First-principles data

body-centered orthorhombic beryllium dihydride, temp. 300 K | r²SCAN | 50% quantile of the κ_L-weighted phonon frequency distribution for a 100 nm grain size: 167 cm-1 | 90% quantile of the κ_L-weighted phonon frequency distribution for a 100 nm grain size: 351 cm-1